We ran DFT (r2SCAN) on tetragonal Ge₂TaTiV₂ (P4mm) and found that its magnetic moment is 0.00 μB per atom.
When cubic Cl₆EuK₂Li (Fm3̄m) is calculated with r2SCAN+rVV10, the magnetic moment is 0.60 μB per atom.
We ran r2SCAN+rVV10 on CsBr2Cl6 (C2/c) and found that its magnetic moment is 0.00 μB per atom.
When tetragonal Br₆CaCuRb₂ (P4/mmm) is calculated with r2SCAN+rVV10, the magnetic moment is 0.00 μB per atom.